Computed values

formula  symmetry  functional  electron-phonon coupling constant λ including spin-orbit coupling
AuPb$_{3}$  I$\bar{4}$2m, tetragonal  linear response in PBEsol, with spin-orbit coupling  1.10